{"formula": "C6H14Fe2N4O4Se2", "sg": "P-1", "xc": "HSE06+D3", "remark": "doubtful", "me* [m_0]": 8.44}
{"formula": "MgHfN2", "sg": "P3m1", "xc": "rMGGAC", "calculated lowest direct band-gap energy E_dir [eV]": 3.932}
{"formula": "V4HfSiN2", "sg": "P-6m2", "xc": "SevenNet-0 (machine-learned potential)", "average volume per atom [Å3/atom]": 12.5}
{"formula": "Ir1 Ni5", "sg": "P-62m", "xc": "DFT-PBEsol", "average volume per atom [Å3/atom]": 11.1}